Simulation summary

a-InGaZnO4 model prepared by cooling at 270 K/ps, Zn atom (bonded to 4 O; 3.81 Å from the defect) at an O vacancy with one H 2.1 Å away (charge -1; as H on metal; the missing O was bonded to 1 Ga and 3 Zn; the metals nearest to the vacant site are Ga at 1.7 Å, Zn at 1.8 Å, Zn at 2.0 Å, Zn at 2.6 Å and Zn at 2.7 Å) by r²SCAN (remark: not checked against measurements; a learned potential made the glass; it may ionize in a larger cell; metals trap two of the electrons, and in HSE06 such forms are almost never as stable as charge +1; includes a lasting rearrangement of the glass; without the cell's charged background, about 0.2 eV higher per unit of positive charge; with the core hole its sign may differ) → initial-state chemical shift of the Zn 1s binding energy from its mean in the defect-free film 0.14 eV, initial-state Zn 1s core-level binding energy shift relative to the same atom in the defect-free structure -0.12 eV
initially unpassivated ZrN(100) with oxygen adsorbed to an areal density of 19.1 atoms/nm², cell area 0.84 nm² by r2SCAN+rVV10 (remark: a rebuilt layer, which a real surface needn't reach; the slab may be too thin) → Φ 4.88 eV, ΔWF vs. unmodified surface 2.59 eV
(101) surface of α-cristobalite SiO2 with a single-silanol density of 4.9 nm⁻², O atom (in ClCrO2; bonded to Cr; accepting an H bond from O; one of 2 alike) of the adsorbed product of the step O-H* + CrO2Cl2 → O-CrO2Cl* + HCl, adsorbed at a surface density of 0.61 × 10¹⁴ per cm² by HSE06 ΔSCF on r2SCAN+rVV10 geometries (remark: its lab check passed, but had no case like this; the product may have lower forms; less sure, as electrons probably drifted into a level that the hole pulls down) → O 1s binding energy (referenced to the vacuum level of the adsorbate-free surface, calibrated to one measured line) 538.02 eV, ΔBE(O 1s) vs. the substrate peak 0.07 eV
gaseous Cu(acac)(py), name: (acetylacetonato)(pyridine)copper by B2GP-PLYP-D3(BJ)//ωB97X-D3(BJ) (remark: not checked against measurements; the double hybrid and the other functionals disagree) → IP_vert 7.47 eV, adiabatic ionization energy 6.96 eV
gas-phase protolysis MoO2(acac)2 + (CH3)3CNH2 → MoO2((CH3)3CNH)(acac) + Hacac, Hacac: acetylacetone (enol), acac: acetylacetonate by transition-state theory with Eckart tunneling on ωB97M-V//ωB97X-D3(BJ) (remark: this method missed its lab check on rates) → log10(k_∞/k_coll) at 100 °C -9.1, log10(k_∞/k_coll) at 200 °C -8.7, log10(k_∞/k_coll) at 300 °C -8.4, log10(k_∞/k_coll) at 400 °C -8.2
H3PO4-assisted Ge-Si hydrolysis step in aqueous etching of SiGe (modeled by the Ge(OH)3-SiH3 cluster), 1 M etchant, +3 explicit H2O, direct reaction, no adduct formed by r2SCAN-D4/SMD//B3LYP-D4 (remark: this method missed its lab check) → G(reactant complex) − G(separated reactants) at 25 °C 10.2 kJ mol⁻¹, transition-state free energy at 25 °C for germanium–oxygen bond formation, germanium–silicon bond cleavage and 3 hydrogen transfers, referenced to infinitely separated reactants 170.1 kJ mol⁻¹, Gibbs free energy of the product complex relative to the separated reactants at 25 °C -5.8 kJ mol⁻¹
a 2-atom Mo cluster on graphene, lowest form found, unreacted with the surface by PBEsol (remark: the same calculation in r2SCAN+rVV10 missed its lab check; the program warned about an electronic state) → energy gain per atom on clustering of isolated adatoms (positive if clustering is favourable) 1.82 eV, detachment energy of one atom to an isolated adatom 3.63 eV
zincite (zinc oxide), S–Li complex (S_O–Li_Zn), charge 0, spin 1/2, about Cs symmetry, nucleus: O with 1 Li at 1.87 Å and 3 Zn at 1.94 to 1.95 Å, 3.19 Å from the atom with the most spin, mean of 2 alike by r2SCAN on HSE06 geometries (remark: this charge is never the stable one) → ¹⁷O NQCC 2.84 MHz, net spin within the atom's Voronoi cell 0.055 electrons
H-Ge(111) surface with each top Ge atom singly terminated, etch step (*Ge)SiCl3 + HF(g) → *GeH + SiCl3F(g) (HF breaking the last Si-Ge back bond), in-plane cell area of 1.25 nm² by rev-vdW-DF2//r2SCAN+rVV10 (remark: r2SCAN+rVV10 missed its lab check on barriers) → activation barrier relative to the adsorbed reactants 1.70 eV, relative TS energy (separated reactants = 0) 1.50 eV, energy barrier for the back reaction from the adsorbed product complex 2.39 eV
a single W adatom on Zn(0001) by transition-state theory on PBEsol with r2SCAN+rVV10's prefactor (remark: the same calculation in r2SCAN+rVV10 missed its lab check on barriers) → surface-diffusion hop rate per path, lowest-barrier direction, 25 °C 2.1e-06 s⁻¹, surface-diffusion hop rate per path, lowest-barrier direction, 100 °C 0.010 s⁻¹, surface-diffusion hop rate per path, lowest-barrier direction, 250 °C 170 s⁻¹, surface-diffusion hop rate per path, lowest-barrier direction, 400 °C 37000 s⁻¹
hydroxyl-covered monoclinic HfO2(-111) with OH densities of 2.3 nm⁻² (terminal) and 2.3 nm⁻² (bridging), C atom (bonded to H, O and 2 C; one of 4 alike) of intact adsorbed Ti(OiPr)4, adsorbed at a surface density of 0.57 × 10¹⁴ per cm² by r2SCAN ΔSCF on r2SCAN+rVV10 geometries (remark: not checked against measurements) → core-level C 1s binding-energy shift (relative to C bonded to H, O and 2 C in gaseous Ti(OiPr)4) -0.55 eV, initial-state part of the C 1s shift (relative to C bonded to H, O and 2 C in gaseous Ti(OiPr)4) 0.46 eV, final-state (screening) part of the C 1s shift (relative to C bonded to H, O and 2 C in gaseous Ti(OiPr)4) -1.01 eV
amorphous Ga-Zn mixed oxide with a molar Ga-to-Zn ratio of 1:1, Ga atom (bonded to 3 O and 2 H; to 4 O without the defect; 1.87 Å from the defect) at an O vacancy holding two H (charge 0; as two H on metals; the missing O was bonded to 2 Ga and 1 Zn; nearest metals Ga at 1.8 Å, Ga at 1.9 Å, Zn at 2.4 Å, Zn at 2.6 Å and Ga at 3.4 Å) by r²SCAN (remark: not checked against measurements; a learned potential made the glass; includes a lasting rearrangement of the glass; with the core hole its sign may differ) → initial-state chemical shift of the Ga 1s binding energy from its mean in the defect-free film 0.34 eV, initial-state Ga 1s core-level binding energy shift relative to the same atom in the defect-free structure 0.51 eV
a free-standing (111) film of 6 cation layers cut from polar orthorhombic (Pca21) HfO2, polar axis c, with 1 × (OH⁻ added on the positive face and H⁺ added on the negative face), doped with 2 Y for Hf and 1 O vacancy per 45 Å² cell, dopants in the outermost cation layer at the polarization's positive face by r2SCAN+rVV10 (remark: not checked against measurements; includes a lasting rearrangement of the host) → mean change on doping in the bond vectors of cation layer 1, counted from the polarization's positive face 0.51 Å, mean change on doping in the bond vectors of cation layer 2, counted from the polarization's positive face 0.10 Å, mean change on doping in the bond vectors of cation layer 3, counted from the polarization's positive face 0.02 Å, mean change on doping in the bond vectors of cation layer 4, counted from the polarization's positive face 0.01 Å, mean change on doping in the bond vectors of cation layer 5, counted from the polarization's positive face 0.00 Å, mean change on doping in the bond vectors of cation layer 6, counted from the polarization's positive face 0.00 Å
Os on Pt's site in free-standing monolayer 1T-PtS2 by dielectric-dependent range-separated hybrid r2SCAN → stable charge state at midgap Fermi level 0.00 e, most positive stable charge state 1 e, minimum stable charge state -1 e
outward migration of oxygen at the Rh(211) stepped surface, 5.6 O/nm² adlayer (4/cell), weakest-bound atom, 2.15–4.3 Å deep → subsurface ≤ 2.15 Å deep, most stable site of each range, rest on the surface by RPBE on rescaled rev-vdW-DF2 geometries (remark: not checked against measurements) → overall electronic energy barrier (w/o ZPVE) 1.04 eV
Ir(111)-(2×2)-O (fcc hollow, 1/4 ML), band of the C-C stretch of CH bonded to two C, Ir and Pt (mixed with the C-C stretch of CH bonded to two C and Pt; bend of CH bonded to two C, Ir and Pt; one mode per cell) at the reacting site after the step Pt(MeCp)Me3 → C9H15Pt* + H* (Pt(MeCp)Me3 dissociates at a C-H bond of the ring's methyl), simulation cell of 1.0 nm² by rev-vdW-DF2 (remark: not checked against measurements; the product may have lower forms) → surface-normal component of the infrared intensity per cell 1.0 km/mol
Pd at the Σ5 (001) twist grain boundary in bcc Mo, ground-state solute position, one solute per 0.99 nm² of boundary by r²SCAN → distance from the Pd solute to the nearest Mo atom 2.53 Å, Pd solute charge from Bader analysis -0.92 e, atomic volume of the Pd solute (Voronoi) 16.5 Å3
tetragonal Ta4N5 (I4/m), Ir interstitial (Ir_i) by optB86b-vdW on r2SCAN geometries (remark: not checked against measurements) → E_sol(Ir) vs. bulk Ir 4.25 eV
pristine Co(0001), B atom (in BCl2; bonded to 2 Cl, and to 3 Co of the surface) of the adsorbed product of the step BCl3 → BCl2* + Cl*, adsorbed at a surface density of 1.19 × 10¹⁴ per cm² by RPBE ΔSCF on r2SCAN+rVV10 geometries (remark: its lab check passed, but had no case like this; the product may have lower forms) → B 1s binding energy (referenced to the Fermi level, calibrated to one measured line) 190.59 eV
TaN(100) (cubic, clean, distorted), C atom (bonded to O and Co; one of 2 alike) of intact adsorbed dicobalt hexacarbonyl tert-butylacetylene, adsorbed at a surface density of 0.65 × 10¹⁴ per cm² by r2SCAN ΔSCF on r2SCAN+rVV10 geometries (remark: its lab check passed, but had no case like this; the thin slab distorts; the surface is metastable, as it has a lower form; a lower magnetic state wasn't used; partly dissociated, with a bond stretched by over 18%; the slab is probably too thin, so it may be 0.4 eV off) → C 1s binding energy (referenced to the Fermi level, calibrated to one measured line) 286.21 eV
wurtzite gallium nitride (P63mc), F–F complex (F_i–F_i), charge -2, Cs symmetry, local vibrational mode: the 2nd highest of 3 found about its light atoms, shared by the defect's F and F, in a phonon gap by RPBE at r2SCAN's lattice (remark: its lab check passed, but had no case like this) → ω_harm (72-site cell, 1 k-point) 415 cm⁻¹
8-formula-unit BaTiO3 perovskite supercell with 1 Nd substituted for Ba and 1 Al for Ti, single quasirandom supercell, lattice fixed at its zero-stress parameters, R3m phase, a ≤ b ≤ c in pseudocubic notation, single-domain state at 0 K by r2SCAN+rVV10 with PBEsol's Born charges and ε∞ (remark: this method missed its lab check; the cell is polar, so this may be a frozen ferroelectric's response) → average static permittivity ⟨ε_s⟩ 88.1, static relative permittivity along the a axis 88.1, static permittivity ε_b 88.1, static permittivity ε_c 88.1
a-In–Ga–Zn–O with cation ratio In:Ga:Zn = 2:1:3, H atom (neighbours In at 1.92 Å (which has 5 O), In at 2.03 Å (5 O); nearest O at 2.63 and 2.64 Å) at an O vacancy holding two H (charge +2; as one H on metal and a hydroxyl; the missing O was bonded to 3 In and 1 Zn; nearest metals In at 2.1 Å, In at 2.1 Å, Zn at 2.5 Å, In at 2.6 Å and Zn at 3.2 Å) by r²SCAN (remark: such values missed their lab check, which had only other elements; a learned potential made the glass) → ²H NMR quadrupolar coupling parameter C_Q 0.056 MHz, electric-field-gradient (EFG) asymmetry η 0.01
initially bare Si(111), with adatoms and rest atoms (2×2), after adsorbing 15.6 Cl per nm², 1.53 nm² cell by r2SCAN+rVV10 (remark: a rebuilt layer, which a real surface needn't reach) → total number of ruptured back bonds in the cell 19